With rev-vdW-DF2, we obtain for HCl adsorbate on the clean (0001) surface of cobalt (coverage 1.19 per nm², intact) (remark: at best metastable, as a reacted form is lower in r2SCAN+rVV10) a shortest adsorbate–surface Cl–Co distance of 2.63 angstrom.